First-principles data

a-HfO2:OH (6.7 per nm²) with Ru(chd)(CO)2* from the Ru(chd)(CO)3 → Ru(chd)(CO)2* + CO step, reaction Ru(chd)(CO)2* + H2 → Ru(chd)(CO)2(H2) (which leaves the surface), 1.19 nm² supercell, gas pressure 10 Pa by transition-state theory on HSE06-D3(BJ)//r2SCAN+rVV10 (remark: not checked against measurements; one patch of a glass that a learned potential made) => Arrhenius parameter E_a for the rate constant from the adsorbed state at 250 °C 0.51 eV, log10 of the rate constant from the adsorbed state in s⁻¹ at 250 °C 7.3, log10 of the rate constant of the reverse reaction in s⁻¹ at 250 °C 8.2, −k_B d ln k_des/d(1/T) of the gaseous product at 250 °C 1.00 eV, base-10 logarithm of the product desorption rate constant in s⁻¹ at 250 °C 8.1, log10 of the reaction probability per surface collision at 250 °C -5.8
amorphous SiO2 with 4.1 OH per nm², carrying the product of O-H* + WCl5 → O-WCl4* + HCl, reaction WCl4* + H2 → WHCl3* + HCl, 1.45 nm² supercell, gas pressure 10 Pa by transition-state theory on HSE06-D3(BJ)//r2SCAN+rVV10 (remark: not checked against measurements; one patch of a glass that a learned potential made; the precursor's own reaction is doubtful; the saddle may be that of another motion; the slab has a lower form) => Arrhenius parameter E_a for the rate constant from the adsorbed state at 250 °C 0.95 eV, log10 of the rate constant from the adsorbed state in s⁻¹ at 250 °C 2.3, log10 of the rate constant of the reverse reaction in s⁻¹ at 250 °C 12.1, log10 of the reaction probability per surface collision at 250 °C -10.7